First-principles data

(110) In₃CuAgAu surface in C2/m, 14.1 Å slab; vdW-DF-cx; electronic density of states near the Fermi level (within about 0.2 eV): 0.352 states/eV per atom
(110) AgCa₂ surface in Pnma, 5.3 Å slab; HSE06 (remark: doubtful); electronic density of states near the Fermi level (within about 0.2 eV): 0.577 states/eV per atom
(110) Ag₄ScY surface in P4/mmm, 10.1 Å slab; HSE06; electronic density of states near the Fermi level (within about 0.2 eV): 0.487 states/eV per atom
SrMgPd4Sn2 in R-3m, (11-20) surface, 6.8 Å film; r2SCAN (remark: doubtful); electronic density of states near the Fermi level (within about 0.2 eV): 0.419 states/eV per atom